Crystal, Space group, Functional, Result
MoAsTe, "R-3m, No. 166", the Wannier-Mott model (on r2SCAN's masses and permittivity), Wannier-Mott exciton radius 11.3 Å; exciton binding energy in the hydrogenic Wannier model 0.037 eV
HfBe2, "P63/mmc, No. 194", DFT (r2SCAN), magnetic moment per atom 0.00 μ_B/atom
ordered NaLiSe0.5S0.5, "P-6m2, No. 187", r2SCAN+rVV10, density 2.56 g/cm³; cohesive energy per atom 3.21 eV/atom
Cs2TlH2, "R-3m, No. 166", DFT (r2SCAN), ΔEf -0.20 eV/atom